Simulation summary

Calculations on CoCu [R-3m] with GGA-PBE yield a N(E) within ~0.2 eV of EF of 0.927 states/eV per atom, an average Fermi velocity of 3.615 10⁵ m/s, a spin polarization near the Fermi level of -63.72 %, a maximum local spin moment of 1.702 μB and a total energy with respect to the P2/m structure of 0.17 meV atom⁻¹.
With LDA, we obtain for TaV2N3 [P-6m2] (remark: doubtful) a N(E) within ~0.2 eV of EF of 0.135 states/eV per atom.
Calculations on TaMo [Cmmm] (+0.8% biaxial strain in the (001) plane) with GGA-PBE yield a N(E) within ~0.2 eV of EF of 0.728 states/eV per atom, an average Fermi velocity of 6.513 10⁵ m/s, an E(ε) − E(0) of 2.003 meV atom⁻¹ and a direction-averaged in-plane stress σip (positive for tension) of 2.387 GPa.
Calculations on Ag2In [P6_3/mmc] (at 2.5 gigapascals) with optB88-vdW yield a N(E) within ~0.2 eV of EF of 0.255 states/eV per atom.
Calculations on Co4GeTi [P-6m2] (at 20 gigapascals) with GGA-PBE yield a N(E) within ~0.2 eV of EF of 0.923 states/eV per atom.
With GGA-PBEsol, we obtain for SiAl2 [P-3m1] (remark: doubtful: the k-mesh, or the interpolation on it, may be too coarse) a N(E) within ~0.2 eV of EF of 0.410 states/eV per atom.
With r²SCAN+rVV10, we obtain for Sr2MnRePb4 [I-4m2] a N(E) within ~0.2 eV of EF of 0.671 states/eV per atom, a spin polarization near the Fermi level of -32.37 % and a maximum local spin moment of 3.900 μB.
Calculations on RuCoNiSi6 [P3m1] (+3% biaxial strain parallel to (0001)) with GGA-PBEsol yield a N(E) within ~0.2 eV of EF of 0.375 states/eV per atom, an E(ε) − E(0) of 20.67 meV atom⁻¹ and a direction-averaged in-plane stress σip (positive for tension) of 7.459 GPa.
With PW91, we obtain for Be4CuZn [F-43m] a N(E) within ~0.2 eV of EF of 0.153 states/eV per atom.
With GGA-PBE, we obtain for Hf2Ta3C5 [R-3m] (at 1.5 gigapascals) a N(E) within ~0.2 eV of EF of 0.260 states/eV per atom.
With PBE+D3(BJ), we obtain for TaPtS2Se2 [P-3m1] (+1% biaxial strain parallel to (0001)) a N(E) within ~0.2 eV of EF of 0.348 states/eV per atom, an E(ε) − E(0) of 2.217 meV atom⁻¹ and a direction-averaged in-plane stress σip (positive for tension) of 1.847 GPa.
With WC, we obtain for fluorite-type LuH2 [Fm-3m] (+1% (111) biaxial strain, out-of-plane dimension fixed) a N(E) within ~0.2 eV of EF of 0.196 states/eV per atom and an average Fermi velocity of 7.109 10⁵ m/s.
With GGA-PBE, we obtain for CoZn [P-6m2] (+0.75% biaxial strain parallel to (0001)) a N(E) within ~0.2 eV of EF of 1.140 states/eV per atom, an average Fermi velocity of 2.576 10⁵ m/s, a spin polarization near the Fermi level of -67.62 %, a maximum local spin moment of 1.441 μB, an E(ε) − E(0) of 1.264 meV atom⁻¹ and a direction-averaged in-plane stress σip (positive for tension) of 2.056 GPa.
With LDA, we obtain for Fe3Co5 [Pmm2] (remark: doubtful) a N(E) within ~0.2 eV of EF of 1.721 states/eV per atom, a spin polarization near the Fermi level of 28.77 % and a maximum local spin moment of 1.465 μB.
With GGA-PBE, we obtain for Sr2Fe2O5 [P4/mmm] (spin-polarized, FM) a N(E) within ~0.2 eV of EF of 0.321 states/eV per atom, a spin polarization near the Fermi level of -74.90 % and a maximum local spin moment of 3.287 μB. Experiment gives Sr2Fe2O5 (Pnma) an ordered moment of 4.5 μB (for Fe, 77 K).
With WC, we obtain for an ultrathin sheet of MoVS4 (in-plane uniaxial ε = +1%, ⊥ shortest lattice translation) a N(E) within ~0.2 eV of EF of 0.522 states/eV per atom.
Calculations on Ni3Cu3Sn2 [R-3m] with revPBE yield a N(E) within ~0.2 eV of EF of 0.432 states/eV per atom.
With r²SCAN, we obtain for RuCo2Si6 [Immm] a N(E) within ~0.2 eV of EF of 0.414 states/eV per atom.
With GGA-PBE, we obtain for V2C [P-3m1] (fixed Nb2C cell) a N(E) within ~0.2 eV of EF of 0.864 states/eV per atom and an average Fermi velocity of 1.822 10⁵ m/s.
With LAK, we obtain for ZrTi3Si2Ge2 [Pm] a N(E) within ~0.2 eV of EF of 0.383 states/eV per atom.
Calculations on TiC [P6_3/mmc] (-1% biaxial strain parallel to (10-10)) with GGA-PBEsol yield a N(E) within ~0.2 eV of EF of 0.123 states/eV per atom, an E(ε) − E(0) of 2.573 meV atom⁻¹ and a direction-averaged in-plane stress σip (positive for tension) of -3.470 GPa.
With GGA-PBE, we obtain for TiHfCN [P4/mmm] (+1.5% biaxial strain in the (001) plane) a N(E) within ~0.2 eV of EF of 0.299 states/eV per atom, an average Fermi velocity of 6.586 10⁵ m/s, an E(ε) − E(0) of 9.256 meV atom⁻¹ and a direction-averaged in-plane stress σip (positive for tension) of 8.751 GPa.
With GGA-PBEsol, we obtain for MnFePtCo [P4mm] (-4.5% [001] uniaxial strain, lateral dimensions fixed) a N(E) within ~0.2 eV of EF of 0.820 states/eV per atom and a maximum local spin moment of 3.317 μB.
Calculations on Pd3HgCd3Sn [Pm] (+2% biaxial strain in the (100) plane, other dimensions held) with GGA-PBE yield a N(E) within ~0.2 eV of EF of 0.342 states/eV per atom and a direction-averaged in-plane stress σip (positive for tension) of 3.483 GPa.
Calculations on VSi [Cmmm] with GGA-PBEsol yield a N(E) within ~0.2 eV of EF of 0.712 states/eV per atom.
With rVV10, we obtain for SnSbCl [P3m1] (at 4 gigapascals) (remark: doubtful) a N(E) within ~0.2 eV of EF of 0.304 states/eV per atom.
With GGA-PBEsol, we obtain for ScTiGa2 [Pmm2] a N(E) within ~0.2 eV of EF of 1.110 states/eV per atom and an average Fermi velocity of 2.369 10⁵ m/s.
Calculations on CuCoPtNi [Pmmm] with GGA-PBEsol yield a N(E) within ~0.2 eV of EF of 1.365 states/eV per atom, a spin polarization near the Fermi level of -65.39 % and a maximum local spin moment of 1.795 μB.
Calculations on TaVS5 [Pmm2] with LDA yield a N(E) within ~0.2 eV of EF of 0.309 states/eV per atom.
Calculations on Cu [Fm-3m] with rSCAN yield a N(E) within ~0.2 eV of EF of 0.280 states/eV per atom and an average Fermi velocity of 11.61 10⁵ m/s.
Calculations on AgCuGeSe3 [Cm] with revTPSS yield a N(E) within ~0.2 eV of EF of 0.156 states/eV per atom.
Calculations on Te [Pm-3m] (-3% [110] uniaxial strain) with GGA-PBEsol yield a N(E) within ~0.2 eV of EF of 0.565 states/eV per atom, an average Fermi velocity of 15.48 10⁵ m/s and a uniaxial stress (tension positive) of -0.351 GPa.